When an O atom (neighbours Ga at 1.92 Å (which has 5 O), In at 2.08 Å (6 O), In at 2.11 Å (6 O)) in amorphous indium gallium zinc oxide with an atomic ratio of In:Ga:Zn = 2:1:1 (sample 4, generated by quenching, no defect introduced, smeared by 1 eV, energy axis anchored to the peak position measured for ZnO) is calculated with r²SCAN with a full core hole (remark: not checked against measurements; a learned potential made the glass), the peak cross-section of the O K-edge absorption (1st of 3 peaks) is 0.89 Mb, the peak cross-section of the O K-edge absorption (2nd of 3 peaks) is 0.81 Mb and the peak cross-section of the O K-edge absorption (3rd of 3 peaks) is 0.47 Mb.
When gaseous Ni(NH3) (name: amminenickel) is calculated with binary-encounter-Bethe (BEB) theory on Hartree-Fock orbitals with an ωB97M-V threshold (remark: not checked against measurements; its ionization threshold is unsure; Hartree-Fock's electronic state may differ from DFT's; a ground state's spin is unsure; spin-contaminated), the peak total electron-impact ionization cross section is 7.40 Å² and the electron energy at the peak of the ionization cross section is 70 eV.
When a rearranged NH2- and NH-terminated amorphous Si3N4 surface at an adsorbed HCl coverage of 3.4 nm⁻² (surface area of 1.16 nm² per cell) is calculated with r²SCAN+rVV10 (remark: a rebuilt layer, which a real surface needn't reach; one patch of a glass that a learned potential made), the number of broken back bonds in the cell is 4.
When the (-221) twin boundary in monoclinic HfO2 is calculated with DFT-PBEsol (remark: from thin grains and few k-points, so it can be tenths of an eV off; may depend on the cell's size), the highest occupied level relative to the bulk valence band maximum is -0.11 eV and the lowest empty level relative to the bulk conduction band minimum is 0.18 eV.
When gaseous GeHFCl (name: chlorofluorogermyl radical) is calculated with ωB97X-D3(BJ), the Hirshfeld charge on the Ge atom is 0.41 e, the Hirshfeld charge on the H atom is -0.02 e, the Hirshfeld charge on the F atom is -0.24 e, the Hirshfeld charge on the Cl atom is -0.15 e, the Hirshfeld spin population on the Ge atom is 0.68 and the Hirshfeld spin population on the H atom is 0.13.
When an O atom (of a hydroxyl; neighbours Ga at 1.94 Å (which has 4 O), Zn at 2.00 Å (4 O), In at 2.34 Å (5 O); H at 1.005 Å; 1.0 Å from the defect) at an O vacancy holding two H (charge +2; as one H on metal and a hydroxyl; the missing O was bonded to 2 In and 1 Zn; nearest metals In at 2.1 Å, In at 2.1 Å, Zn at 2.6 Å, Zn at 3.6 Å and Zn at 3.6 Å) in low-density amorphous InGaZnO4 (5.53 g/cm³) is calculated with HSE06 ΔSCF on r²SCAN geometries (remark: a learned potential made the glass; without the cell's charged background, about 0.2 eV higher per unit of positive charge), the core-level O 1s binding-energy shift (relative to its element's mean in the defect-free film) is 2.39 eV.
We ran CCSD(T)//PBE0-D3(BJ) on the gas-phase reaction AlH2(Me-amd) → AlH + HMe-amd (HMe-amd: N,N'-dimethylacetamidine, Me-amd: N,N'-dimethylacetamidinate) (remark: the same calculation in ωB97M-V missed its lab check on main-group barriers; the saddle lies below the separated products; a bond opens before this saddle, over an unknown barrier) and found that its activation enthalpy at 298 K (one step) is 265.6 kJ/mol.
We ran B3LYP-D4/C-PCM on the second transition state in the aqueous cleavage of the Si-O bond of SiH3-OSiH3 (a cluster model of hydrogen silsesquioxane) by water (3 further explicit waters, in pure water, associative path; at this point: Si-O breaks and 2 H transfers) and found that its Si-O distance (bond to the leaving group) is 1.905 Å and its magnitude of the imaginary frequency is 471 cm-1.
When the Si(OH)-NH + HF2⁻ reaction (aq, Si–N cleavage, corner site of the Si4(NH)6 cage model of silicon nitride, other corners bearing H) (plus 3 explicit H2O, etchant conc. 1 M, proceeding associatively on a path other than the lowest found) is calculated with ωB97M-V/SMD//B3LYP-D4 (remark: this method missed its lab check; ωB97M-V's Si-N barriers are far below those from measured etch rates), the Gibbs energy barrier at 25 °C (largest rise from the reactants or any minimum reached first) is 39.5 kJ/mol.
We ran r²SCAN+rVV10//rev-vdW-DF2 on solid Ru(tfac)2(CO)2 (ordered model of a disordered molecular solid, P-1 symmetry, primitive-cell Z = 2) (remark: the same calculation in rev-vdW-DF2 missed its lab check on differences between like compounds; melting and decomposition are ignored) and found that its log10 of the vapor pressure in Pa (0 °C) is -4.4, its log10 of the vapor pressure in Pa (25 °C) is -2.5, its log10 of the vapor pressure in Pa (50 °C) is -1.0, its log10 of the vapor pressure in Pa (100 °C) is 1.5 and its sublimation temperature at a vapor pressure of 1 Torr is 387 K.
When the point defect H_O in zeta-Nb2O5 (Wyckoff position 8f, coordinated by 2 Nb at 1.94 Å on average) is calculated with DD-RSH-CAM, the distance from the H atom to its nearest neighbour, Nb (charge +1) is 1.92 Å, the displacement of the H atom from the lattice site (charge +1) is 0.16 Å, the distance from the H atom to its nearest neighbour, Nb (charge 0) is 1.93 Å and the displacement of the H atom from the lattice site (charge 0) is 0.09 Å.
We ran r²SCAN+rVV10//rev-vdW-DF2 on the reaction Ti(N(CH3)2)Cl2* → TiCl2* + N(CH3)2* on Al-terminated γ-TiAl(110) (remark: this method puts whole depositions too far uphill; the energy of spin polarization is rev-vdW-DF2's; the slab's lower magnetic state isn't used) and found that its reaction energy (each species adsorbed separately) is 0.40 eV.
We ran LAK + Boltzmann transport with a constant relaxation time on La3GaBr3 [Pm-3m, cubic] (r2SCAN-relaxed structure) (remark: the same calculation in r2SCAN missed its lab check on Hall coefficients for a constant mean free path; without dispersion, so weakly bound layers or chains may lie too far apart) and found that its ordinary weak-field Hall coefficient at 295 K (negative if electron-like) is -5.12 ×10⁻¹⁰ m³/C.
We ran PBEsol on r²SCAN geometries on [010](001) slip in Cu3Ge [Pmmn, orthorhombic] (slip between neighbouring atomic layers 1.48 Å apart, cell setting with b < c < a) (remark: not checked against measurements) and found that its unstable stacking fault energy (relaxed only along the normal) is 1342 mJ/m².
When the SiH2(GeH3)-GeH3 + ClO⁻ reaction in aqueous solution (Si–Ge bond oxidation, SiGe cluster model) (reactants plus 3 explicit H2O, etchant conc. 1 M, multistep oxidative route) is calculated with LC-ωPBE-D3(BJ)/SMD//B3LYP-D4 (remark: this method missed its lab check), the Gibbs energy of the reactant complex relative to the separated reactants (25 °C) is 31.6 kJ/mol, the Gibbs energy of the first transition state relative to the separated reactants (Si-O forms, 25 °C) is 55.6 kJ/mol, the Gibbs energy of the intermediate relative to the separated reactants (adduct, 25 °C) is 56.0 kJ/mol, the Gibbs energy of the second transition state relative to the separated reactants (Ge-O forms, Si-Ge breaks and O-Cl breaks, 25 °C) is 85.2 kJ/mol and the Gibbs energy of the product complex relative to the separated reactants (25 °C) is -367.3 kJ/mol.
When a Zn atom (bonded to 5 O; 2.59 Å from the defect) at interstitial H (charge +1; as a hydroxyl; nearest metals Zn at 2.4 Å, Zn at 2.5 Å, Zn at 2.6 Å, Zn at 2.8 Å and Zn at 2.9 Å) in amorphous indium gallium zinc oxide with an atomic ratio of In:Ga:Zn = 1:3:6 is calculated with HSE06 on r²SCAN geometries (remark: such values missed their lab check; a learned potential made the glass; includes a lasting rearrangement of the glass), the quadrupole coupling C_Q of ⁶⁷Zn is -30.1 MHz.
We ran DLPNO-CCSD(T)/CBS//B3LYP-D4 plus ωB97M-V/SMD solvation on the aqueous oxidation of the Si-Si bond of Si(SiH3)(PH2)(OH)-SiH3 (a cluster model of silicon with phosphorus) by HO2⁻ (3 further explicit waters, etchant at 1 mol/L, multistep oxidation) (remark: this method missed its lab check) and found that its Gibbs energy of the reactant complex relative to the separated reactants (25 °C) is -18.9 kJ/mol, its Gibbs energy of the first transition state relative to the separated reactants (Si-O forms, 25 °C) is 20.7 kJ/mol, its Gibbs energy of the intermediate relative to the separated reactants (adduct, 25 °C) is -2.2 kJ/mol, its Gibbs energy of the second transition state relative to the separated reactants (Si-O forms, Si-Si breaks, O-O breaks and H transfer, 25 °C) is 12.0 kJ/mol and its Gibbs energy of the product complex relative to the separated reactants (25 °C) is -552.2 kJ/mol.
We ran DFT-r2SCAN on Ni_i diffusion in cubic diamond (C) (path: the lowest for long-range travel, charge 0) (remark: this method missed its lab check) and found that its migration volume (positive if pressure raises the barrier) is -1.5 Å³, its slope of the migration barrier with tensile biaxial strain in the (001) plane (minimum over orientations) is 71 meV/%, its slope of the migration barrier with tensile biaxial strain in the (001) plane (maximum over orientations) is 79 meV/%, its slope of the migration barrier with tensile strain under uniaxial stress along [110] (minimum over orientations) is -124 meV/% and its slope of the migration barrier with tensile strain under uniaxial stress along [110] (maximum over orientations) is 194 meV/%.
When the Σ43 (335)[1-10] symmetric tilt grain boundary in rock-salt ZrN is calculated with DFT-r2SCAN, the radius of the largest interstitial hole, to the nearest nucleus is 2.09 Å.
We ran PBE0-D3(BJ)//ωB97X-D3(BJ) on the polar dissociation of gaseous GaCl2(OCH2CF3) under electron impact (negative ion: GaCl2⁻, positive ion: rearranged OCH2CF3⁺) (remark: not checked against measurements) and found that its thermochemical threshold energy at 0 K is 8.52 eV.
We ran r²SCAN-D4//ωB97X-D3(BJ) on the gas-phase addition of HI to WO2Cl2 to form WO(OH)Cl2I (remark: not checked against measurements) and found that its reaction enthalpy at 298 K is -31.6 kJ/mol.
We ran DFT-r2SCAN on a free-standing (100) nanofilm (thickness 0.66 nm) of CoSi [P2_13, cubic] (12 atomic layers, Co/Si termination on both surfaces, each cut 0.87 Å above the next Co/Si layer, ordered O adlayer on the top surface at 5.2 atoms/nm², T = 300 K, transport along the higher-conductance in-plane <100> direction) (remark: not checked against measurements; magnetic here, unlike the bulk, perhaps spuriously) and found that its ballistic conductance per width (Fermi level shifted by -0.2 eV) is 2.70 G₀/nm, its ballistic conductance per width (Fermi level shifted by -0.1 eV) is 2.51 G₀/nm, its ballistic conductance per width (Fermi level shifted by +0.1 eV) is 2.34 G₀/nm and its ballistic conductance per width (Fermi level shifted by +0.2 eV) is 1.60 G₀/nm.
When the point defect Cr_Si in 4H-SiC [P6_3mc, hexagonal] (4H polytype, charge -2, spin 2, on the quasi-cubic site of Si, about C3v symmetry, nucleus: Si with 4 C at 1.81 to 1.90 Å, 3.08 Å from the atom with the most spin, mean of 6 alike) is calculated with DD-PBE0 on HSE06 geometries (remark: the isotropic part lacks core polarization), the isotropic ²⁹Si hyperfine coupling a is -11.0 MHz and the axial ²⁹Si hyperfine coupling b (A∥ = a + 2b) is -0.42 MHz.
We ran r²SCAN+rVV10 on one molybdenum atom on an unsupported, defect-free monolayer of 1T-ZrS2 (at the transition state for crossing the sheet) and found that its deformation energy of the sheet is 4.11 eV.